Compound & Symmetry & System & Method & Remark & Isotropic part of the ⁴⁷Ti hyperfine tensor [MHz] & Dipolar hyperfine constant T for ⁴⁷Ti (A∥ = a_iso + 2T) [MHz] \\
\hline
rutile O2Ti & #136 & Ir_Ti, charge +3, spin 1, about D2h symmetry, nucleus: Ti with 6 O at 1.91 to 2.09 Å, 3.65 Å from the atom with the most spin, mean of 4 alike & PBEsol on HSE06 geometries & hardly checked against measurements for such a metal; the ground state is unsure & -1.12 & -0.20 \\